monoclinic aluminium niobate
functional: r2SCAN meta-GGA
average sound velocity v_m: 4.84 km/s
maximum speed of sound in any direction: 9.16 km/s
slowest speed of sound in any crystal direction: 3.58 km/s
acoustic impedance Z (polycrystal): 36.2 MRayl
κ_min (Cahill, 300 K): 1.37 W/(m·K)

zinc aluminate spinel (Fd-3m, no. 227)
functional: r2SCAN meta-GGA
average sound velocity v_m: 5.38 km/s
maximum speed of sound in any direction: 9.44 km/s
slowest speed of sound in any crystal direction: 3.89 km/s
acoustic impedance Z (polycrystal): 40.7 MRayl
κ_min (Cahill, 300 K): 1.60 W/(m·K)

tetragonal lithium aluminum diselenide (I-42d, no. 122)
functional: r²SCAN+rVV10
average sound velocity v_m: 2.62 km/s
maximum speed of sound in any direction: 4.81 km/s
slowest speed of sound in any crystal direction: 1.75 km/s
acoustic impedance Z (polycrystal): 15.5 MRayl
κ_min (Cahill, 300 K): 0.60 W/(m·K)

Sc4C3 (I-43d)
functional: r²SCAN+rVV10
average sound velocity v_m: 4.85 km/s
maximum speed of sound in any direction: 7.79 km/s
slowest speed of sound in any crystal direction: 4.19 km/s
acoustic impedance Z (polycrystal): 29.3 MRayl
κ_min (Cahill, 300 K): 1.28 W/(m·K)

LiMgBN2 (I-4m2)
functional: r2SCAN meta-GGA
average sound velocity v_m: 4.07 km/s
maximum speed of sound in any direction: 9.98 km/s
slowest speed of sound in any crystal direction: 2.43 km/s
acoustic impedance Z (polycrystal): 15.1 MRayl
κ_min (Cahill, 300 K): 1.24 W/(m·K)

monoclinic Al2Si2O7 (C2/c, no. 15)
functional: r2SCAN meta-GGA
average sound velocity v_m: 5.77 km/s
maximum speed of sound in any direction: 10.40 km/s
slowest speed of sound in any crystal direction: 4.49 km/s
acoustic impedance Z (polycrystal): 29.0 MRayl
κ_min (Cahill, 300 K): 1.56 W/(m·K)

tetragonal BaH(OH) (P4/nmm, no. 129)
functional: r2SCAN meta-GGA
average sound velocity v_m: 2.53 km/s
maximum speed of sound in any direction: 5.04 km/s
slowest speed of sound in any crystal direction: 1.82 km/s
acoustic impedance Z (polycrystal): 19.1 MRayl
κ_min (Cahill, 300 K): 0.78 W/(m·K)

tetragonal Hf3GeO8 (I-42m, no. 121)
functional: r2SCAN meta-GGA
average sound velocity v_m: 2.51 km/s
maximum speed of sound in any direction: 6.58 km/s
slowest speed of sound in any crystal direction: 1.35 km/s
acoustic impedance Z (polycrystal): 53.3 MRayl
κ_min (Cahill, 300 K): 1.02 W/(m·K)

tetragonal potassium vanadium oxide (K2V3O8) (P4bm, no. 100)
functional: r²SCAN+U
average sound velocity v_m: 2.61 km/s
maximum speed of sound in any direction: 6.81 km/s
slowest speed of sound in any crystal direction: 1.79 km/s
acoustic impedance Z (polycrystal): 13.9 MRayl
κ_min (Cahill, 300 K): 0.80 W/(m·K)

tetragonal Zr3GeO8 (I-42m, no. 121)
functional: r2SCAN meta-GGA
average sound velocity v_m: 3.56 km/s
maximum speed of sound in any direction: 8.12 km/s
slowest speed of sound in any crystal direction: 2.18 km/s
acoustic impedance Z (polycrystal): 42.6 MRayl
κ_min (Cahill, 300 K): 1.23 W/(m·K)

Mg2GaAsN4 (Pmn21)
functional: r2SCAN meta-GGA
average sound velocity v_m: 4.82 km/s
maximum speed of sound in any direction: 8.37 km/s
slowest speed of sound in any crystal direction: 3.62 km/s
acoustic impedance Z (polycrystal): 34.3 MRayl
κ_min (Cahill, 300 K): 1.36 W/(m·K)

MgBe2Te3 (Cmc21)
functional: r2SCAN meta-GGA
average sound velocity v_m: 2.72 km/s
maximum speed of sound in any direction: 4.64 km/s
slowest speed of sound in any crystal direction: 2.25 km/s
acoustic impedance Z (polycrystal): 19.8 MRayl
κ_min (Cahill, 300 K): 0.56 W/(m·K)